Simulation summary

When OOH* on Cl-precovered Ru(0001), 5.9 Cl nm⁻² (surface cell area 1.02 nm²) is calculated with optB88-vdW//rev-vdW-DF2 (remark: the same calculation in rev-vdW-DF2 missed its lab check on clean surfaces; an adsorbed state may be short-lived; a bond is so stretched that an adsorbate may be little more than its pieces; includes a transfer of charge that depends on the cell, and is probably overstated), the change in adsorption energy from the clean surface (positive if weaker) is 0.47 eV.